DFT results

| compound | symmetry | method | result |
|---|---|---|---|
| orthorhombic AuCu₂Ti | Pmmn | DFT (r2SCAN) | volume 14.0 Å^3/atom |
| monoclinic Fe₂Bi₄O₉ | Pc | r²SCAN+U | D_calc 8.16 g/cm3; formation energy with respect to competing phases 63 meV/atom |